PET-MAD-S 1.6 (machine-learned potential) run on ZrTiCo2Cu2In2 (space group P-4m2), +1.6% biaxial strain in the (110) plane finished: energy relative to the unstrained cell = 3.391 meV/atom, mean in-plane stress, positive in tension = 2.247 GPa
PET-OMat-S (machine-learned potential) run on BaCu2HfS4 (space group I222, orthorhombic), uniaxial strain ε = +2.4% along [100] finished: energy relative to the unstrained cell = 2.569 meV/atom, uniaxial stress, positive in tension = 1.388 GPa
GGA-PBEsol run on GaAl3As2Sb2 (space group P3m1), +2.25% shear strain between [0001] and [11-20] finished: energy relative to the unstrained cell = 1.043 meV/atom, shear stress = 0.576 GPa
r2SCAN+D3(BJ) run on B2PAs (space group I-42d), -1.5% uniaxial strain along [110] finished: energy relative to the unstrained cell = 3.300 meV/atom, uniaxial stress, positive in tension = -5.723 GPa
GGA-PBEsol run on ordered In0.5Ga0.5Sb (space group P-4m2, tetragonal), applied [110]–[001] shear of +5.4% finished: energy relative to the unstrained cell = 8.533 meV/atom, shear stress = 1.643 GPa
Stillinger-Weber (force field) run on ordered Cd0.5Zn0.5S (space group P3m1, trigonal), under biaxial strain of +2% in the (0001) plane, other dimensions fixed finished: energy relative to the unstrained cell = 10.30 meV/atom, mean in-plane stress, positive in tension = 3.587 GPa
r2SCAN+D3(BJ) run on Hf2S2Se4Zr (space group C2/m, monoclinic), under biaxial strain of -3% in the (001) plane, other dimensions fixed finished: energy relative to the unstrained cell = 14.30 meV/atom, mean in-plane stress, positive in tension = -3.381 GPa
r2SCAN+D4 run on As5In6N (space group P31m, trigonal), under biaxial strain of +1% in the (10-10) plane, other dimensions fixed finished: energy relative to the unstrained cell = 2.423 meV/atom, mean in-plane stress, positive in tension = 1.507 GPa
r2SCAN+D4 run on AcSCl (space group F-43m), +1% biaxial strain in the (111) plane finished: energy relative to the unstrained cell = 1.335 meV/atom, mean in-plane stress, positive in tension = 0.730 GPa
LDA run on Cl6CsPbTl (space group P312, trigonal), (11-20) in-plane biaxial strain of -1% (remark: doubtful: it relaxed to a cell whose proportions differ from the given one's by over 8%) finished: energy relative to the unstrained cell = 0.079 meV/atom, mean in-plane stress, positive in tension = -0.033 GPa
GFN1-xTB (tight binding) run on O2Ti-II, applied [001]–[100] shear of +1.8% finished: energy relative to the unstrained cell = 0.963 meV/atom, shear stress = 1.866 GPa
GGA-PBEsol run on As2Ba3Br3PSr3 (space group Cm, monoclinic), (010) in-plane biaxial strain of +1.2% finished: energy relative to the unstrained cell = 1.663 meV/atom, mean in-plane stress, positive in tension = 0.640 GPa
PBEsol+D3(BJ) run on AlN (space group R3m, rhombohedral), uniaxial strain ε = +0.8% along [0001] finished: energy relative to the unstrained cell = 0.815 meV/atom, uniaxial stress, positive in tension = 3.138 GPa
GFN1-xTB (tight binding) run on zinc-blende AsGa (space group F-43m, cubic), applied [110]–[001] shear of +1.5% finished: energy relative to the unstrained cell = 0.591 meV/atom, shear stress = 0.532 GPa
MACE-MPA-0+D3(BJ) (machine-learned potential) run on AgAlSe2 (space group P-4m2), +2.4% biaxial strain in the (001) plane, other dimensions held finished: energy relative to the unstrained cell = 9.292 meV/atom, mean in-plane stress, positive in tension = 2.439 GPa
GFN1-xTB (tight binding) run on δ′-NTi2, under biaxial strain of +2% in the (001) plane, other dimensions fixed finished: energy relative to the unstrained cell = 13.19 meV/atom, mean in-plane stress, positive in tension = 7.871 GPa
BLYP run on wolframite-type NbO4Sc (space group P2/c, monoclinic), uniaxial strain ε = +2% along [001] finished: energy relative to the unstrained cell = 2.911 meV/atom, uniaxial stress, positive in tension = 3.999 GPa
r2SCAN+D3(BJ) run on S7Se3Sn3Ti2 (space group P3m1, trigonal), uniaxial strain ε = -0.75% along [11-20] (remark: doubtful) finished: energy relative to the unstrained cell = 0.499 meV/atom, uniaxial stress, positive in tension = -0.956 GPa
r²SCAN run on ordered Mg0.4Zn0.6O (space group I-4m2, tetragonal), (001) in-plane biaxial strain of -2% finished: energy relative to the unstrained cell = 3.749 meV/atom, mean in-plane stress, positive in tension = -2.499 GPa
r2SCAN+D3(BJ)-ATM+SOC run on KLuSe2 (space group P-3m1, trigonal), under biaxial strain of +2% in the (10-10) plane, other dimensions fixed finished: energy relative to the unstrained cell = 6.865 meV/atom, mean in-plane stress, positive in tension = 1.890 GPa
LDA run on ordered TlI0.5Cl0.5 (space group Amm2, orthorhombic), (001) in-plane biaxial strain of +1% finished: energy relative to the unstrained cell = 1.126 meV/atom, mean in-plane stress, positive in tension = 0.562 GPa
GGA-PBEsol run on Al6AsP5 (space group C222, orthorhombic), uniaxial strain ε = +2.4% along [010] finished: energy relative to the unstrained cell = 3.081 meV/atom, uniaxial stress, positive in tension = 2.047 GPa
r²SCAN run on Ag2MgS4Sn (space group P-42m, tetragonal), (001) in-plane biaxial strain of -2% finished: energy relative to the unstrained cell = 3.124 meV/atom, mean in-plane stress, positive in tension = -1.062 GPa
PET-MAD-S 1.6 (machine-learned potential) run on beta-SrCN2 (space group R-3m), +3.6% shear strain between [11-20] and [0001] finished: energy relative to the unstrained cell = 0.306 meV/atom, shear stress = 0.145 GPa
HSE run on In7Sn2 (space group P-31m, trigonal), (11-20) in-plane biaxial strain of +0.8% finished: energy relative to the unstrained cell = 0.626 meV/atom, mean in-plane stress, positive in tension = 0.568 GPa
GGA-PBEsol run on Ba2Cu2Cd2S5 (space group C2/m), +2% uniaxial strain along [001], other dimensions held finished: energy relative to the unstrained cell = 1.780 meV/atom, uniaxial stress, positive in tension = 1.204 GPa
r²SCAN run on As3In7P2Sb2 (space group R3m, rhombohedral), uniaxial strain ε = -2.25% along [1-100] finished: energy relative to the unstrained cell = 3.093 meV/atom, uniaxial stress, positive in tension = -1.559 GPa
SCAN+rVV10 run on AlB2N3 (space group Cm, monoclinic), uniaxial strain ε = -1% along [100] finished: energy relative to the unstrained cell = 0.814 meV/atom, uniaxial stress, positive in tension = -2.630 GPa
GGA-PBEsol run on SrZnCdF6 (space group P312), +2% biaxial strain in the (0001) plane finished: energy relative to the unstrained cell = 3.010 meV/atom, mean in-plane stress, positive in tension = 1.590 GPa
r²SCAN run on ordered ZnS0.2Se0.8 (space group R3m, rhombohedral), (11-20) in-plane biaxial strain of -1.2% finished: energy relative to the unstrained cell = 2.563 meV/atom, mean in-plane stress, positive in tension = -1.561 GPa
LDA run on Al5As3InSb3 (space group P3m1, trigonal), (11-20) in-plane biaxial strain of -0.5% finished: energy relative to the unstrained cell = 0.519 meV/atom, mean in-plane stress, positive in tension = -0.640 GPa
SevenNet-l3i5 (machine-learned potential) run on KTaO3 (space group Pm-3m), +1.2% uniaxial strain along [001] finished: energy relative to the unstrained cell = 2.193 meV/atom, uniaxial stress, positive in tension = 4.404 GPa